DFT results

[DFT (PBEsol)] wurtzite AlN alloyed with Zn and Hf at 8.33% and 8.33% of the cation sites, respectively, zero pressure, one Al40Zn4Hf4N48 SQS (remark: the same calculation in r2SCAN+rVV10 missed its lab check): ion-clamped dielectric constant perpendicular to c = 5.02, ε∞ parallel to c = 5.36
[DFT (LDA)] wurtzite AlN alloyed with Mg and Zr at 16.7% and 16.7% of the cation sites, respectively, zero pressure, one Al32Mg8Zr8N48 SQS (remark: the same calculation in r2SCAN+rVV10 missed its lab check): ion-clamped dielectric constant perpendicular to c = 5.33, ε∞ parallel to c = 5.59
[r2SCAN+rVV10] wurtzite GaN doped with 16.7% Sc on the cation sites, (0001) film, 0% epitaxial strain, one Ga40Sc8N48 SQS supercell (remark: this method missed its lab check): ion-clamped dielectric constant perpendicular to c = 5.59, ε∞ parallel to c = 5.75
[DFT (PBEsol)] wurtzite AlN with B on 8.33% of the cation sites, (0001) film at +1% biaxial strain, one quasi-random Al44B4N48 cell (remark: the same calculation in r2SCAN+rVV10 missed its lab check): ion-clamped dielectric constant perpendicular to c = 4.65, ε∞ parallel to c = 4.85